DFT results

rhombohedral CaIn2N2 (R-3m, #166) / r2SCAN+rVV10 / magnetization M 0.0 Bohr magnetons per atom
WO2(SeO3) (P21/m) / r2SCAN+D4 / magnetization M 0.0 Bohr magnetons per atom
Li4MgZr15N20 (Pm) / r2SCAN meta-GGA / magnetization M 0.0 Bohr magnetons per atom
hexagonal HgNbS2 (P6_3/mmc, #194) / rev-vdW-DF2 / magnetization M 0.0 Bohr magnetons per atom